DFT results

* ordered CdGeAs1.5P0.5 [C2]: revPBE0 calculated bandgap energy 1.4 eV
* C14H18Ag2Cl4As2 [C2/m]: HSE06+D3(BJ) calculated bandgap energy 0.0 eV
* Zr3Se [Cmcm], +4.5% strain applied along the [010] axis: HSE06 calculated bandgap energy 0.0 eV
* Ta2Cr3C2N3 [P3m1]: LDA calculated bandgap energy 0.0 eV
* CeAg3As2 [P-3m1], constrained to the CeAg3Sb2 lattice: PBEsol calculated bandgap energy 0.0 eV
* ordered Mg0.5Hg0.5Se [P-4m2]: HSE06 calculated bandgap energy 1.3 eV
* KInC2O6 [R-3]: PBEsol+D3(BJ) calculated bandgap energy 3.3 eV
* C52H46O4 [P-1], pressure: 4 GPa: M06-2X calculated bandgap energy 4.7 eV
* CdSiSbAs [I2_12_12_1]: revM06 calculated bandgap energy 2.0 eV
* Zr2Ti4GeAs2 [Amm2], pressure: 3 GPa: LAK calculated bandgap energy 0.0 eV
* Pt3SSe5 [P31m], +1.5% strain applied along the [11-20] axis: HSE06+D3(BJ) (remark: doubtful: it relaxed to a cell whose proportions differ from the given one's by over 8%) calculated bandgap energy 0.0 eV
* Sr2FeNbO6 [I4/m]: HSE06 (remark: not the ground state; doubtful: the step to a band edge, which was taken from another method's bands, may not hold here) calculated bandgap energy 1.7 eV [expt.: Sr2FeNbO6 (cubic double perovskite, Fm-3m): band gap = 2.06 eV]
* Na4NiO4 [C2/m]: r²SCAN+SOC calculated bandgap energy 0.0 eV
* MnCo4Ni4 [I4/mmm]: PBEsol calculated bandgap energy 0.0 eV
* C18H19I2FeN6O3S2 [Cc]: rVV10 (remark: doubtful: the run may have ended in a false, metastable or unconverged electronic or spin state) calculated bandgap energy 0.5 eV
* NaCrSe2 [P-3m1], pressure: 1.5 GPa: WC calculated bandgap energy 0.8 eV
* Ni2SSe [P-4m2], on the lattice of Pt2SSe: r2SCAN calculated bandgap energy 0.0 eV
* Ta3NbRu2 [C2/m]: OFR2 calculated bandgap energy 0.0 eV
* RbClF6 [R-3m]: HSE06 calculated bandgap energy 4.5 eV
* InGa2Sc3N6 [Amm2], +2% isotropic strain within the (001) plane: r2SCAN calculated bandgap energy 0.6 eV
* C18H10Se2 [P2_1/c]: HSE06+D3(BJ) calculated bandgap energy 2.9 eV
* ordered In0.5Al0.5BSb2 [I-42m]: PBEsol calculated bandgap energy 0.0 eV
* Lu2Br5 [P2_1/m]: HSE06+D3(BJ) calculated bandgap energy 0.0 eV
* MnIn2SnO6 [R3], +1.5% isotropic strain within the (10-10) plane: r2SCAN (remark: doubtful: the gap is so narrow that the bands may be crossed or inverted) calculated bandgap energy 0.0 eV